rev-vdW-DF2 predicts that CHCHCHCHCHCH$_{2}$CHC adsorbed on the Al-terminated θ-CuAl$_{2}$(001) surface (remark: this method missed its lab check) has a ΔE$_{form}$ (ref. CH$_{4}$(g) and H$_{2}$(g)) of 8.14 eV.

DFT (r2SCAN) gives a Ga atom (bonded to 4 O at 1.77 to 1.88 Å) in reduced-density amorphous InGaZnO$_{4}$ (ρ = 5.53 g cm⁻³) (undefected host, quenched structure no. 7) (remark: such values missed their lab check; a learned potential made the glass) a C_Q(⁷¹Ga) of -24.4 MHz and an electric field gradient asymmetry parameter of 0.50.

transition-state theory on rev-vdW-DF2//r2SCAN+rVV10 predicts that RuO4 adsorbed on a full inhibitor layer of (dimethylamino)trimethylsilane (bound by SiMe3(NMe2) → SiC5H14N* + ½ H2; 1.9 per nm²), less one molecule per cell, on bare Ru(0001) (1.57 nm² cell) (remark: not checked against measurements; with estimated vibrations) has an Arrhenius E$_{des}$ for intact molecular desorption at 250 °C of 3.69 eV, a log10 of the molecular desorption rate constant in s⁻¹ at 150 °C of -26.2, a log10 of the molecular desorption rate constant in s⁻¹ at 250 °C of -17.8 and a log10 of the molecular desorption rate constant in s⁻¹ at 350 °C of -12.1.

r2SCAN+rVV10 gives a neutral Al atom on Si's site in H-covered Si(111) (1.15 nm² cell) an avg. Al-host bond length (top atomic layer) of 2.46 Å, an average aluminum–host bond length (aluminum in the second atomic layer) of 2.44 Å, a mean Al–host bond length d$_{avg}$ at a site in the third atomic layer of 2.44 Å, a mean length of the Al atom's bonds to the host (in the fourth atomic layer) of 2.42 Å, a mean length of the Al atom's bonds to the host (in the eighth atomic layer) of 2.42 Å and a mean length of the Al atom's bonds to the host (in the top atomic layer, without that site's H) of 2.37 Å.